Calculations on lanthanum solute at the Σ9 (221)[1-10] coincidence-site-lattice symmetric tilt boundary in bcc molybdenum (substituting on the most compressed Mo site, one solute atom per 0.89 nm²) with r2SCAN meta-GGA (remark: this method missed its lab check) yield a segregation energy from substitutional solution in bulk molybdenum (negative when the solute is bound) of -0.38 eV.